Task: estimate the r²SCAN+rVV10 with HSE06 band edges result for tetragonal TaO₂ (100) on a SnSe (111) (Cmcm) substrate (remark: this method failed a lab check: a barrier's change between two metals on one substrate).
Answer: electron barrier -0.191 eV and hole barrier 0.681 eV

Q: What does r²SCAN+rVV10 with HSE06 band edges give for Pm-3m RuAl(110) on Fm-3m K2S(111), fit 3 (remark: this method failed a lab check: a barrier's change between two metals on one substrate)?
A: The electron barrier is 1.81 eV and the hole barrier is 1.54 eV.

Q: What does r²SCAN+rVV10 with HSE06 band edges give for NiSi₂ (111)/GeS monolayer (remark: the sheet didn't stay whole; this method failed a lab check: a barrier's change between two contacts, against spectra)?
A: The electron barrier is 1.28 eV and the hole barrier is 1.12 eV.

Task: estimate the r²SCAN+rVV10 with HSE06 band edges result for monoclinic MoO₂ (100) on a tetragonal CdZnTe₂ (100) [zincblende (110)] substrate (remark: this method failed a lab check: a barrier's change between two metals on one substrate).
Answer: electron barrier 0.508 eV and hole barrier 1.02 eV